Simulation summary

Q: What does DD-RSH-CAM give for a neutral sulfur-site vacancy (site 3 of 7) in Hf3ZrS7Se (P3m1) (36-atom simulation cell) (remark: doubtful)?
A: The calculated widest band gap in the vicinity of the Fermi level is 0.936 eV, the net magnetic moment of the simulation cell (spin only) is 0.500 μ_B and the maximum local spin moment is 0.097 μ_B.